First-principles data

PBEsol gives ordered Sc0.5In0.5N (010) in Pmmn (t_film = 9.1 Å) an electron affinity of 2.79 eV.
Experiment gives InAs (phase not stated) an electron affinity of 4.9 eV (vacuum-cleaved surface). PBEsol gives 2H-InAs (10-10) (t_film = 7.4 Å) an electron affinity of 4.12 eV.
PBE gives Al3PAs2 (100) in I-4m2 (t_film = 4.0 Å) an electron affinity of 3.69 eV.
r2SCAN predicts that LiCuS (101) in P42/mmc (t_film = 12.7 Å) has an electron affinity of 2.34 eV.
PBE+D3(BJ) gives orthorhombic LaLuO3 (001) (t_film = 11.6 Å) an electron affinity of 1.52 eV.
HSE06@PBE predicts that a 2D sheet of Al8Te4Se3S (remark: doubtful) has an electron affinity of 3.42 eV.
When BN (cubic, F-43m) is measured, the electron affinity is -0.3 eV. PBEsol predicts that wurtzite BN (10-10) (t_film = 13.3 Å) has an electron affinity of 2.73 eV.
When SiO2 (amorphous) is measured, the electron affinity is 0.9 eV (298 K). HSE06@PBE gives the (001) facet of low cristobalite (SiO2) (t_film = 5.3 Å) an electron affinity of 4.30 eV.
HSE06@PBE gives PbCdSTe (11-20) in R3m (t_film = 8.5 Å) an electron affinity of 3.28 eV.
In the lab, GeTe (R3m) shows an electron affinity of 4.2 eV (2e+20 carriers per cm³, from Al-Al2O3-GeTe junction, tunnelling). PBEsol+SOC gives the (100) surface of cubic GeTe in Fm-3m (17.9 Å film) (remark: doubtful: the cells may differ in a second way, such as a distortion that only some of them made, so their differences needn't come from the stated change) an electron affinity of 3.89 eV.
LDA gives a 2D sheet of PbTiCl6 in R3 (1 monolayer) (remark: doubtful) an electron affinity of 5.81 eV.
PBEsol predicts that a Fe dopant on a Mo site (next to 3 S, 2 Se and 1 Te) in a sheet of Mo2S2SeTe (x_Fe = 12.5%) (remark: doubtful) has an electron affinity of 4.01 eV.
PBE+D3(BJ) predicts that a 2D sheet of MnBi2Se2Te2 in R-3m (2-layer) has an electron affinity of 3.89 eV.
HSE06 gives ordered KCl0.5Br0.5 (11-20) in R-3m (t_film = 8.8 Å) an electron affinity of 1.24 eV.
Experimentally, Cs2O (R-3m) has an electron affinity of 0.6 eV (n-type). HSE06@PBE predicts that anti-CdCl2-type Cs2O (11-20) (t_film = 8.3 Å) has an electron affinity of 1.17 eV.
HSE06 gives a 2D sheet of SnGeSSe3 in Pm (2-layer) (remark: doubtful) an electron affinity of 5.33 eV.
Experimentally, TiO2 (rutile, P42/mnm) has an electron affinity of 4 eV. PBE gives rutile TiO2 (101) (t_film = 5.0 Å) an electron affinity of 4.44 eV.
HSE06@PBE predicts that ordered Mg0.5Zn0.5O (11-20) in P-6m2 (t_film = 5.2 Å) has an electron affinity of 3.21 eV.
PBEsol predicts that YScInN3 (010) in Imm2 (t_film = 9.4 Å) has an electron affinity of 2.73 eV.
HSE06@PBE gives the (11-20) surface of SnGe2SeTe2 in P3m1 (4.2 Å film) an electron affinity of 3.79 eV.
PBEsol gives ilmenite-type MgGeO3 (11-20) (t_film = 5.0 Å) an electron affinity of 4.21 eV.
r2SCAN predicts that a 2D sheet of Si3H (Br substitution at the outermost H sites) has an electron affinity of 4.48 eV.
rev-vdW-DF2 gives a neutral S vacancy in a sheet of ordered GaSe0.5S0.5 (36-atom supercell) (remark: doubtful) an electron affinity of 5.03 eV.
TPSS gives monoclinic InGaO3 (001) in C2/m (t_film = 11.8 Å) an electron affinity of 5.77 eV.
Experiment gives CsI (Pm-3m) an electron affinity of 0.1 eV. PBE gives the (110) surface of CsI in Fm-3m (11.1 Å film) an electron affinity of 1.69 eV.
revPBE+D3(BJ) predicts that a sheet of CdCl2 in R-3m (1 layer) has an electron affinity of 3.95 eV.
LDA predicts that a sheet of Sb2Te3 in R-3m (2 layers) has an electron affinity of 4.57 eV.
PBE gives 2H delafossite GaCuO2 (10-10) (t_film = 10.5 Å) an electron affinity of 4.52 eV.
PBEsol predicts that CdInAlO4 (11-20) in R3m (t_film = 8.3 Å) has an electron affinity of 4.68 eV.
PBE predicts that a 2D sheet of GeSb2Se2Te2 in R3m (2-layer) (remark: doubtful) has an electron affinity of 4.31 eV.
PBE gives a 2D sheet of BP in P63/mmc (5-layer) an electron affinity of 5.00 eV.
SCAN gives zinc-blende HgSe (110) (t_film = 4.3 Å) an electron affinity of 4.27 eV.